Computed values

HfNi4 (#87) / LDA / electronic DOS in a window of about ±0.2 eV centered on the Fermi energy 1.089 states/eV per atom
MgNbPt2 (#123) / r2SCAN+SOC (remark: doubtful) / electronic DOS in a window of about ±0.2 eV centered on the Fermi energy 0.393 states/eV per atom
V3In (#223) / HSE06 / electronic DOS in a window of about ±0.2 eV centered on the Fermi energy 0.448 states/eV per atom / spin polarization around the Fermi energy -19.70 % / largest single-site spin moment (m_max) 0.560 μB
ZrVSe2Te2 (#10) / rVV10 / electronic DOS in a window of about ±0.2 eV centered on the Fermi energy 0.485 states/eV per atom / spin polarization around the Fermi energy 65.55 % / VRH shear modulus G 19.47 GPa / Hill-averaged Young's modulus 49.34 GPa / largest single-site spin moment (m_max) 1.414 μB / Poisson's ratio ν_H in the Hill approximation 0.267
CrB-type YGe, uniaxial strain ε = -3.6% along [100] / PBEsol / electronic DOS in a window of about ±0.2 eV centered on the Fermi energy 0.563 states/eV per atom / Fermi velocity averaged over the Fermi surface 4.170 10⁵ m/s / longitudinal stress in uniaxial tension (+) or compression (−) -4.319 GPa
LaSc3S4 (#221), biaxially strained by +1.5% in the (001) plane / WC / electronic DOS in a window of about ±0.2 eV centered on the Fermi energy 0.585 states/eV per atom / E_strained − E_unstrained 6.753 meV atom⁻¹ / half-trace of the in-plane stress tensor (compression negative) 3.573 GPa
ZrPtPd2 (#63) / HISS / electronic DOS in a window of about ±0.2 eV centered on the Fermi energy 0.201 states/eV per atom
LaZrZnCd (#139) / HSE06 / electronic DOS in a window of about ±0.2 eV centered on the Fermi energy 0.684 states/eV per atom
IrPdO4 (#65), (001)-plane biaxial strain: +2.25%, cell clamped out of plane / PBEsol / electronic DOS in a window of about ±0.2 eV centered on the Fermi energy 0.714 states/eV per atom / spin polarization around the Fermi energy 9.73 % / largest single-site spin moment (m_max) 0.241 μB
Pd2AuIn (#123) / optPBE-vdW / electronic DOS in a window of about ±0.2 eV centered on the Fermi energy 0.174 states/eV per atom / VRH shear modulus G 49.05 GPa / Hill-averaged Young's modulus 130.8 GPa / elastic constant C11 180.8 GPa / elastic constant C12 99.38 GPa / elastic constant C13 111.1 GPa
Zr2ZnIn (#65) / PBEsol / electronic DOS in a window of about ±0.2 eV centered on the Fermi energy 0.725 states/eV per atom / Fermi velocity averaged over the Fermi surface 3.534 10⁵ m/s / VRH shear modulus G 48.27 GPa / Hill-averaged Young's modulus 125.9 GPa / unscreened plasma energy averaged over polarisation directions 4.317 eV / direction-averaged ρλ 12.22 10⁻¹⁶ Ω m²
HfRhPdAg (Pmmm) / r2SCAN / electronic DOS in a window of about ±0.2 eV centered on the Fermi energy 0.180 states/eV per atom / Fermi velocity averaged over the Fermi surface 3.975 10⁵ m/s
BaMg2InGa (#107) / AM05 / electronic DOS in a window of about ±0.2 eV centered on the Fermi energy 0.500 states/eV per atom
Ta2FeCoPt4 (#65) / rMS-RPBEl / electronic DOS in a window of about ±0.2 eV centered on the Fermi energy 0.368 states/eV per atom / spin polarization around the Fermi energy -23.19 % / largest single-site spin moment (m_max) 2.398 μB
Rh5Ge3 (#65) / r2SCAN+SOC / electronic DOS in a window of about ±0.2 eV centered on the Fermi energy 0.400 states/eV per atom
NiCu5Sn2 (#38), cell parameters taken from AgCu5Sn2 / PBEsol (remark: doubtful) / electronic DOS in a window of about ±0.2 eV centered on the Fermi energy 0.416 states/eV per atom
AuAs (P-3m1) / LDA / electronic DOS in a window of about ±0.2 eV centered on the Fermi energy 0.392 states/eV per atom
1T-PtSe2 / HSE06+D3(BJ) (remark: doubtful: it relaxed to a cell whose proportions differ from the given one's by over 8%) / electronic DOS in a window of about ±0.2 eV centered on the Fermi energy 0.179 states/eV per atom / Fermi velocity averaged over the Fermi surface 3.898 10⁵ m/s
Ta3C2 (#167) / SCAN+rVV10 / electronic DOS in a window of about ±0.2 eV centered on the Fermi energy 0.443 states/eV per atom
Ta4GeSn3 (#65) / r2SCAN / electronic DOS in a window of about ±0.2 eV centered on the Fermi energy 0.520 states/eV per atom
V2CuS4 (#44), at 10 GPa / HSEsol / electronic DOS in a window of about ±0.2 eV centered on the Fermi energy 0.419 states/eV per atom
Ir2In2B (#71), at 1.5 GPa / TASK / electronic DOS in a window of about ±0.2 eV centered on the Fermi energy 0.274 states/eV per atom
HfRuCuSi2 (#119), biaxially strained by +2.25% in the (001) plane / optB86b-vdW / electronic DOS in a window of about ±0.2 eV centered on the Fermi energy 0.656 states/eV per atom
La2FeNiO6 (R-3) / WC / electronic DOS in a window of about ±0.2 eV centered on the Fermi energy 0.456 states/eV per atom / spin polarization around the Fermi energy -95.69 % / largest single-site spin moment (m_max) 2.037 μB